When amorphous 71.8ZrO$_{2}$-28.2Al$_{2}$O$_{3}$ (mol%) is calculated with r²SCAN (remark: a learned potential made the glass), the static dielectric constant is 16.3.
When amorphous Si70Al24B6 oxynitride with 68% N is calculated with r²SCAN (remark: a learned potential made the glass), the static dielectric constant is 8.38.
We ran r²SCAN on amorphous Si47Y39Al14 oxide (remark: a learned potential made the glass) and found that its static dielectric constant is 9.75.
We ran r²SCAN on amorphous 44.9B$_{2}$O$_{3}$-47.8BaO-7.2SiO$_{2}$ (mol%) (remark: a learned potential made the glass) and found that its static dielectric constant is 8.57.
We ran r²SCAN on amorphous In66Al34 oxide (remark: a learned potential made the glass) and found that its static dielectric constant is 14.2.
When a-Sb$_{25}$Ga$_{15}$Se$_{60}$ is calculated with r²SCAN (remark: a learned potential made the glass), the static dielectric constant is 23.3.
We ran r²SCAN on amorphous 40.8Al$_{2}$O$_{3}$-49.3ZrO$_{2}$-9.9HfO$_{2}$ (mol%) (remark: a learned potential made the glass) and found that its static dielectric constant is 15.4.
We ran r²SCAN on amorphous 42.9Ta$_{2}$O$_{5}$-57.1PbO (mol%) (remark: a learned potential made the glass) and found that its static dielectric constant is 20.5.